Compound & Space group & System & Functional & Remark & Result \\
\hline
LiNdCu2O4 & P42/mmc & - & r²SCAN & 4f moments left out & magnetic moment 0.00 μB/atom \\
Zn2Au2O3 & P21/c & - & PET-MAD, harmonic, on a structure that the potential relaxed and DFT didn't & - & lowest optical phonon at Γ (negative if imaginary) by a learned potential 13 cm⁻¹; highest phonon at Γ without the LO shift by a learned potential 656 cm⁻¹; lowest phonon among the waves that double the cell (negative if imaginary) by a learned potential 3 cm⁻¹; most imaginary phonon (negative, or 0 if there is none) by a learned potential 0 cm⁻¹; top of the phonon spectrum by a learned potential 656 cm⁻¹; mean phonon frequency by a learned potential 273 cm⁻¹ \\
MgWMo2Se6 & Imm2 & - & r2SCAN+rVV10 & - & density 7.13 g/cm³; energy above competing phases 152 meV/atom; cohesive energy 4.53 eV/atom \\
WSi & P4/nmm & start: HSE06 & G0W0@HSE06 with spin-orbit coupling & - & margin of the class by G0W0 0.40 eV; inversion energy by G0W0 (negative if inverted) -0.61 eV; lasting inversion energy by G0W0 0.00 eV \\
tetragonal perovskite bismuth cobaltate & - & - & r2SCAN+U & - & volume 13.2 Å³/atom \\
Cu2NbO4F & P4/nmm & - & r²SCAN & - & density 5.33 g/cm³; energy above competing phases 146 meV/atom; cohesive energy 5.10 eV/atom \\
HgGaTeSeBr & Cm & - & HSE & - & calculated least direct gap 2.16 eV; calculated band gap with spin-orbit coupling 2.02 eV \\
Ag2TiNbS4 & Pmmn & - & r2SCAN+rVV10 & - & magnetic moment 0.00 μB/atom \\
La2Ni2Se5 & P21/c & - & r2SCAN+rVV10 & - & density 6.61 g/cm³; energy above competing phases 63 meV/atom; cohesive energy 4.94 eV/atom \\
Hf2Nb2Mn6GaAl & P-3m1 & (01-12) slab & r²SCAN & - & surface energy 2.23 J/m2 \\
Ga2Ge2O6(C2O6) & C2/c & - & r2SCAN+rVV10 & - & density 4.41 g/cm³; energy above competing phases 89 meV/atom; cohesive energy 5.15 eV/atom \\
V2Mo4Co4Si3 & C2/m & - & the learned potential PET-OMATPES, at its own relaxed structure and not DFT's & - & volume in a learned potential, at its own relaxed structure 12.31 Å³ per atom; formation energy in a learned potential, at its own relaxed structures -0.366 eV per atom; energy above rivals in a learned potential, at its own relaxed structures 30 meV per atom \\
Ba2Mn2O5 & C2 & - & r²SCAN & - & volume 14.3 Å³/atom \\
Ti2RuO & C2/m & - & r²SCAN & - & largest atomic moment 0.32 μB; magnetisation 0.00 T; size of the spin polarisation at Fermi level 0.00 %; lead of parallel spins over the best other order -6 meV per magnetic atom \\
MnPd4H & Cmmm & double counting: fixed, bands: r2scan, kelvin: 600 & r2SCAN+DMFT at 600 K with a fixed double counting & - & magnetic ions' share of the states at the poorer edge of the gap by DMFT, taken as 0 if there is no gap or a wide band sets it 0.00 %; mean lasting moment of the Mn atoms by DMFT 4.22 μB \\
RuHg3Sn & R-3m & - & r2SCAN+rVV10 & - & shear modulus 47 GPa; Young's modulus 121 GPa \\